First-principles data

Compound & Symmetry & System & Functional & Remark & Result & measured \\
\hline
EuRh₂As₂ & I4/mmm, tetragonal & - & PW91 & - & max. atomic spin moment ms 6.703 Bohr magnetons & - \\
MoTiTe₄ & P4/mmm, tetragonal & +1.5% biaxial strain in the (001) plane & DFT-HSE06 & - & max. atomic spin moment ms 1.908 Bohr magnetons & - \\
Eu₂MgTi₃O₉ & Fmm2, orthorhombic & - & PBE+U & - & max. atomic spin moment ms 6.630 Bohr magnetons & - \\
MgMnTe₂ & P4̄m2, tetragonal & - & DFT (LDA) & - & max. atomic spin moment ms 4.297 Bohr magnetons & - \\
MnNiZn₂Te₄ & Pmm2, orthorhombic & +1% biaxial strain in the (001) plane & DFT-PBE & doubtful & max. atomic spin moment ms 4.041 Bohr magnetons; elastic strain energy 0.680 meV per atom; half-trace of the in-plane stress tensor (compression negative) 0.430 GPa & - \\
GdGaAl₂O₆ & Cm, monoclinic & - & DFT-PBEsol & - & max. atomic spin moment ms 6.675 Bohr magnetons & - \\
CsK₂MnF₇ & P4/mbm, tetragonal & - & PBE+U & - & max. atomic spin moment ms 2.970 Bohr magnetons & - \\
rhombohedral BiFeO₃ & R3c, rhombohedral & -1.2% biaxial strain in the (0001) plane & DFT-PBEsol & - & max. atomic spin moment ms 3.591 Bohr magnetons; elastic strain energy 3.657 meV per atom; half-trace of the in-plane stress tensor (compression negative) -3.820 GPa & unstrained BiFeO3 (R3c): ordered moment 3.8 μB (for Fe, approximate) \\